Simulation summary

Task: estimate the HSE06 hybrid DFT result for ZrOTe (space group P4/nmm).
Answer: hole density-of-states effective mass (HSE06) 0.51 m0, p-type Fermi surface complexity factor calculated with the HSE06 hybrid functional 1.3, minimum effective mass of holes over all directions at the HSE06 level 0.32 m0, HSE06 hole effective mass along the heaviest direction 1.52 m0, smallest HSE06-calculated vertical energy distance from the hole band to the next band near the VB edge 0.29 eV and assured HSE06 complexity factor for holes 1.3

Task: estimate the r2SCAN+rVV10 result for 1T-ZrTe2 (space group P-3m1, trigonal).
Answer: width of the hyperbolic energy window 0.01 eV, chroma in the L*a*b* color space 20, L* 66.4, CIELAB a* 12, b* color value (+ yellow, − blue) 16 and smallest principal plasma frequency ħω_p 1.10 eV

Task: estimate the HSE06 hybrid DFT result for Ti3AlNaO8 (space group Cm, monoclinic).
Answer: calculated direct gap Eg^dir 4.44 eV

Q: What does Eliashberg theory (on r2SCAN's linear response, with PBEsol's spin-orbit correction) give for La3Ta2N6 (space group I4/mmm)?
A: The product λ⟨ω²⟩ of EPC constant and mean square phonon frequency in r2SCAN, with any SOC correction is 563 meV² and the logarithmic average phonon frequency ω_log is 24.9 meV.

Q: What does r2SCAN meta-GGA give for Mn2MoB4 (space group Immm, orthorhombic)?
A: The formation energy is -0.45 eV/atom.

Task: estimate the r2SCAN+rVV10 result for ordered MgSe0.75S0.25 (space group Pmm2, orthorhombic).
Answer: calculated band-gap energy 3.30 eV

Q: What does OFR2 give for Co2Fe5 (space group R-3m, rhombohedral)?
A: The atomic volume is 11.2 A^3/atom.

Task: estimate the r2SCAN meta-GGA result for the (211) surface of Y2Cu2In (space group P4/mbm).
Answer: surface energy 1.22 J m-2

Task: estimate the PBE0 result for Hf15BaO31 (space group P1, triclinic).
Answer: formation energy -3.54 eV/atom

Task: estimate the r2SCAN meta-GGA result for TiHf2O6 (space group Pbcn, orthorhombic).
Answer: modulus of rigidity 74 GPa and E-modulus 194 GPa

Q: What does r2SCAN meta-GGA give for Ba2Sr3CaMg2Si4O16 (space group P3m1)?
A: The calculated band-gap energy is 5.74 eV.

Task: estimate the r2SCAN+rVV10 result for the (11-21) surface of CsSn6Te8 (space group P-3).
Answer: work function φ 4.35 eV